First-principles data

formula & method & remark & result \\
\hline
Al$_{3}$Ba/SiO$_{2}$ interface & r2SCAN with HSE06 band edges & a learned potential made the glass; doubtful & p-type SBH 6.27 eV \\
NiAs(10-10) [P6$_{3}$/mmc]/BaS(100) [Fm-3m] contact & r2SCAN+rVV10 with HSE06 band edges & this method failed a lab check: a barrier's change between two metals on one substrate & n-type SBH 1.59 eV; p-type SBH 1.48 eV \\